compound & symmetry & case & functional & remark & result \\
\hline
otherwise H-covered Si(110) & - & reaction C2H4(g) → C2H4* (addition to dangling bonds; one C atom bonds to each site) at two top atoms that face each other across a trough (bare Si and bare Si), 1.25 nm² cell & rev-vdW-DF2//r2SCAN+rVV10 & not checked against measurements; one of the step's bonds has already formed & adsorption energy prior to reaction, negative for binding -0.53 eV \\
hydrogen-covered Si(001) with a (2×1) reconstruction & - & neutral In atom on Si's site, lateral cell size 2.36 nm² & r2SCAN+rVV10 & - & Hirshfeld charge of the In atom (in the top atomic layer) 0.18 e; Hirshfeld charge of the In atom (in the second atomic layer) 0.12 e; Hirshfeld charge of the In atom (in the third atomic layer (between the dimer rows)) 0.10 e; Hirshfeld charge of the In atom (in the third atomic layer (under a dimer row)) 0.10 e; Hirshfeld charge of the In atom (in the fourth atomic layer (between the dimer rows)) 0.09 e; Hirshfeld charge of the In atom (in the fourth atomic layer (under a dimer row)) 0.09 e \\
shorted FeCAP made of (001)-oriented Pca21 HfO$_{2}$ and W(110) electrodes & - & 8 cation planes thick, bcc W strained to fit the film, abrupt single-domain model, polarization counted from cubic fluorite, with 1/2 O added for each outermost cation at its top interface, polarized toward the top interface & LDA on r2SCAN+rVV10 geometries & not checked against measurements; includes any change in the interface's reconstruction & energy relative to the stoichiometric interface (O$_{2}$ reference at 0 K, uncorrected) -4.51 eV per O added \\
antiferrodistortive strontium titanate & - & Ti-site Mo (Mo$_{\mathrm{Ti}}$), overall spin moment 1 μB when the defect charge is +1, 2 μB when it is 0 & DD-r2SCAN + one-dimensional multiphonon theory with HSE06 coupling & the carrier changes its orbital on the way; depends on the cell's size; may include a distortion of the host itself; near or past the s-wave limit, so it only shows fast capture; such values missed their lab check badly, and real capture can be far faster & electron capture cross-section σ$_{n}$ at 300 K via direct multiphonon emission, defect charge q = +1 before capture 3.6e-14 cm² \\
Te-substituted GaP (F-43m, P-site dopant fraction 6.25%, dopant concentration 1.5×10²¹ cm⁻³) & - & neutral dopants arranged periodically, fixed undoped r2SCAN cell, without spin-orbit interaction & HSE06 on r2SCAN geometries & not checked against measurements & host-core-aligned shift of the valence band maximum (VBM) with doping -0.050 eV; Bloch character retained by the valence band edge 99 %; proportion of the VBM wavefunction residing on Te 7.3 %; host-core-aligned shift of the conduction band minimum (CBM) with doping -0.222 eV; spectral weight retained by the conduction band edge 75 %; proportion of the CBM wavefunction residing on Te 4.8 % \\
4H-silicon carbide & #186 & complex of Si-site Al and C-site Cl (Al$_{\mathrm{Si}}$–Cl$_{\mathrm{C}}$), polytype 4H, defect charge -2, positions: C (4-fold Si coordination, 1.88-1.90 Å) and Si (4-fold C coordination, 1.88-1.89 Å) & r2SCAN meta-GGA & such values missed their lab check & C 1s E$_{B}$(defective) − E$_{B}$(pristine) in the initial-state picture for an atom 5.6 Å from the defect centre -0.73 eV \\
monolayer SnSe$_{2}$ supported by a polar CuInP$_{2}$Se$_{6}$ monolayer & - & commensurate √3×√3/1×1 stack, 30° relative rotation, matching strain applied to the polar layer, its dipole moment directed away from SnSe$_{2}$, which faces its copper-free side & optB86b-vdW & not checked against measurements; sensitive to the choice of valence shells & binding energy between the layers 20.45 meV/Å²; d$_{int}$ (distance between the layers' facing atomic planes) 3.020 Å \\
WZ AlN(0001) between (0001)-oriented ruthenium plates with no voltage across them & - & 8 cation planes thick, hcp Ru strained to fit the film, abrupt single-domain model, with 1/3 H added for each outermost cation at its top interface, polarized away from the top interface & r2SCAN+rVV10 & not checked against measurements; sensitive to the k-mesh & out-of-plane electric field E$_{z}$ inside the film (negative if antiparallel to P) 0.6 MV/cm \\
molybdenum & #229 & N_i–P_Mo defect pair, supercell of 108 sites, d$_{pair}$ = 2.84 Å, no host neighbors in common, CN(N–Mo) = 5 & r2SCAN meta-GGA & not checked against measurements; the interaction reaches far, so further shells and periodic images may matter; may not be converged with the k-mesh & binding energy (positive for attraction) 0.060 eV \\
unsupported 6-cation-layer (001) slab cleaved from ferroelectric o-HfO$_{2}$ (Pca21) & - & polar axis c, 1×2 cell, with 2 × (OH⁻ added on the positive face and H⁺ added on the negative face), doped with 1 Y for Hf and 1 interstitial H per 52 Å² cell, dopants in the middle layers & LDA on r2SCAN+rVV10 geometries & not checked against measurements; includes a rearrangement of a face & energy of solution with bixbyite Y$_{2}$O$_{3}$ and H$_{2}$O as reactants and monoclinic HfO$_{2}$ as product -0.614 eV per Y \\
w-aluminum nitride & - & complex of Al-site Hf and Al-site Ti (Hf$_{\mathrm{Al}}$–Ti$_{\mathrm{Al}}$), minimum-energy configuration at every charge state & HSE06 hybrid DFT & not checked against measurements & change in defect formation energy at -1.5% volumetric strain under hydrostatic deformation, charge state +1, Fermi level at the VBM 243 meV; change in defect formation energy at +1.5% volumetric strain under hydrostatic deformation, charge state +1, Fermi level at the VBM -236 meV; formation energy at -2% (001) biaxial strain relative to the unstrained crystal, charge state +1, Fermi level at the valence band maximum 538 meV; formation energy at +2% (001) biaxial strain relative to the unstrained crystal, charge state +1, Fermi level at the valence band maximum -557 meV; E$_{form}$(ε = -1%) − E$_{form}$(ε = 0), uniaxial σ ∥ [100], q = +1, E$_{F}$ = E$_{V}$, lowest-energy orientation 84 meV; E$_{form}$(ε = +1%) − E$_{form}$(ε = 0), uniaxial σ ∥ [100], q = +1, E$_{F}$ = E$_{V}$, lowest-energy orientation -112 meV \\
O_i near the a-Al$_{2}$O$_{3}$/1L-MoS$_{2}$ interface & - & a-Al$_{2}$O$_{3}$ side, 5.5 Å from interface 1, nearest neighbors 2 Al and 1 O (q = +1), 3 Al (q = -2) & HSE06+D3(BJ) & one site in one model; this method missed its lab check & isotropic part of the 17O hyperfine tensor at the atom with the largest spin, charge state +1 -52.6 MHz \\
hafnon (hafnium silicate) & - & Hf-site Co (Co$_{\mathrm{Hf}}$), charge 0, spin 5/2, about Cs symmetry, nucleus: Si with 4 O at 1.58 to 1.66 Å, 3.3 Å from the atom with the most spin & HSE06 hybrid DFT & - & integrated spin magnetization in the atom's Voronoi volume -0.013 electrons; spin-up minus spin-down s occupation in the atom's PAW sphere -0.004 electrons; local p-channel spin population (PAW-sphere projection) -0.009 electrons; d-orbital spin population in the atom's PAW sphere -0.004 electrons \\
intermediate in the aqueous oxidation of the Si-H bond of Si(SiH3)(OH)2-H (a cluster model of silicon) by H2SO5 & - & 3 further explicit waters, etchant at 1 mol/L, its parts already together, multistep oxidation; at this point: adduct & B3LYP-D4/C-PCM & - & Si(central)–H(leaving) bond length 1.474 Å \\
β-silicon nitride & - & complex of Si-site Hf and Si-site Hf (Hf$_{\mathrm{Si}}$–Hf$_{\mathrm{Si}}$), minimum-energy configuration at every charge state & r2SCAN meta-GGA & not checked against measurements & defect relaxation volume in charge state -2 at E$_{F}$ = E$_{VBM}$ 24.4 Å^3; relaxation volume for q = -2, E$_{F}$ at the CBM 19.7 Å^3; linear strain dependence of the formation energy under in-plane biaxial tension on (001), defect charge -2, Fermi level pinned at the valence band edge -468 meV/%; strain sensitivity of the defect formation energy under [100] uniaxial tensile stress, signed minimum over orientations (q = -2, Fermi level at VBM) -196 meV/%; maximum strain derivative of the defect formation energy over orientations, uniaxial tension along [100], charge state -2, Fermi level at the VBM -42 meV/% \\
zinc-blende GaAs & F-43m & B on Ga's site next to O on As's site, charge 0, spin 1/2, about C3v symmetry, nucleus: B with 3 As at 2.06 Å, part of the defect and with the most spin & HSE06 hybrid DFT & this charge is never the stable one & boron-11 quadrupole coupling constant (QCC) 0.20 MHz; η 0.00; integrated spin magnetization in the atom's Voronoi volume 0.604 electrons; spin-up minus spin-down s occupation in the atom's PAW sphere 0.034 electrons; local p-channel spin population (PAW-sphere projection) 0.254 electrons \\
rutile tin dioxide & - & Sn-site vanadium, charge 0, spin 1/2, about D2h symmetry, nucleus: O with 1 V at 1.97 Å and 2 Sn at 2.08 Å, 1.97 Å from the atom with the most spin, mean of 4 alike & DD-PBE0 on HSE06 geometries & - & isotropic part of the ¹⁷O hyperfine tensor 5.25 MHz; anisotropic part b of the ¹⁷O hyperfine interaction (A∥ = a$_{iso}$ + 2b) -2.27 MHz; ¹⁷O C$_{Q}$ 4.84 MHz; integrated spin magnetization in the atom's Voronoi volume -0.001 electrons \\
amorphous 1:3:2 indium-gallium-zinc oxide & - & O atom (neighbours Ga at 1.85 Å (which has 4 O), Ga at 1.90 Å (4 O), Zn at 2.19 Å (5 O), Ga at 2.26 Å (5 O); 3.11 Å from the defect) at an O vacancy with one H 3.9 Å away (charge -1; as H on metal; the missing O was bonded to 1 Ga and 3 Zn; the metals nearest to the vacant site are Ga at 1.6 Å, Zn at 1.6 Å, Ga at 2.0 Å, Ga at 3.2 Å and Ga at 3.3 Å) & HSE06 on r2SCAN geometries & such values missed their lab check; a learned potential made the glass; it may ionize in a larger cell; metals trap two of the electrons, and in HSE06 such forms are almost never as stable as charge +1 & C_Q(¹⁷O) 4.48 MHz; quadrupole asymmetry parameter η 0.74 \\
amorphous In-Zn-O with In:Zn = 1:5 & - & O atom (of those within 4 Å) whose 1s level changes most at interstitial H (charge -1) & HSE06 on r2SCAN geometries & such values missed their lab check; a learned potential made the glass; some sites aren't minima in HSE06; some sites include a lasting rearrangement of the glass; most sites probably have a lower form & mean magnitude of the ¹⁷O quadrupolar coupling constant C_Q over 24 sites 2.76 MHz; minimum magnitude of the ¹⁷O quadrupolar coupling constant C_Q over 24 sites 1.38 MHz; largest absolute ¹⁷O quadrupole coupling constant C_Q among 24 sites 5.74 MHz; 1σ variation over 24 sites in the unsigned ¹⁷O NMR quadrupolar coupling C_Q 1.02 MHz; absolute value of C_Q(¹⁷O), averaged over the 3 sites with 1 In + 2 Zn coordination 2.99 MHz; absolute value of C_Q(¹⁷O), averaged over the 8 sites with 1 In + 3 Zn coordination 2.68 MHz \\
the reaction Ru(CH2CHCH2)2(cod)* → Ru(CH2CHCH2)(CH2CHCH)(cod)* + H* on Ru(0001) precovered with 7.5 O per nm² & - & 1.59 nm² cell, cod: 1,5-cyclooctadiene & harmonic transition-state theory on rev-vdW-DF2 & this method missed its lab check on clean surfaces' barriers; any barrier to entering the layer is left out; may be too fast, as any rise to the separated fragments isn't counted & log10 γ (reaction probability per gas-phase collision with the surface, no blocking by the layer, 300 °C) 0.0 \\
sapphire (alumina) & - & complex of Al-site Ca and a Cu interstitial (Ca$_{\mathrm{Al}}$–Cu$_{\mathrm{i}}$), charge -1, spin 1/2, about C3 symmetry, nucleus: O with 3 Al at 1.78 to 1.85 Å and 1 Ca at 2.47 Å, 1.78 Å from the atom with the most spin, mean of 3 alike & HSE06 hybrid DFT & this charge is never the stable one & isotropic part of the ¹⁷O hyperfine tensor -38.0 MHz; anisotropic part b of the ¹⁷O hyperfine interaction (A∥ = a$_{iso}$ + 2b) -3.38 MHz; ¹⁷O C$_{Q}$ 2.97 MHz; η 0.76; integrated spin magnetization in the atom's Voronoi volume 0.022 electrons; spin-up minus spin-down s occupation in the atom's PAW sphere 0.004 electrons \\
gas-phase abstraction Mo((CH3)3CN)2(N(CH3)2)2 + H → Mo((CH3)3CN)2(CH3NCH2)(N(CH3)2) + H2 & - & - & transition-state theory with Eckart tunneling on ωB97M-V//ωB97X-D3(BJ) & not checked against measurements & log10 k at 100 °C (high-pressure limit, k in cm³ molecule⁻¹ s⁻¹) -12.7; log10 k at 200 °C (high-pressure limit, k in cm³ molecule⁻¹ s⁻¹) -12.3; log10 k at 300 °C (high-pressure limit, k in cm³ molecule⁻¹ s⁻¹) -12.0; log10 k at 400 °C (high-pressure limit, k in cm³ molecule⁻¹ s⁻¹) -11.8 \\
α-cristobalite SiO2(101) with 4.9 single silanols per nm² & - & band of the O-H stretch of OH bonded to Hf and Si (one mode per cell) at the reacting site before the step O-Hf(OMe)3* + H2O → O-Hf(OH)(OMe)2* + MeOH (earlier: Hf(OMe)4 monomer binds at O-H and loses OMe as MeOH), 1.6 nm² cell & r2SCAN+rVV10 & such values missed their lab check in r2SCAN+rVV10 & harmonic wavenumber 3684 1/cm; band position with Morse anharmonic correction 3490 1/cm; harmonic band position after H → D exchange 2681 1/cm \\
gas-phase abstraction Rh(EtCp)(chd) + F → Rh(cyclo[C(CHCH3)CHCHCHCH])(chd) + HF & - & chd: 1,3-cyclohexadiene & ωB97X-D3(BJ) & - & ΔS‡ (298 K, 1 bar, doublet path, vs. separated reactants) -127.2 J/(mol K); ZPE contribution to ΔH‡ relative to the separated reactants on the doublet surface -12.7 kJ/mol \\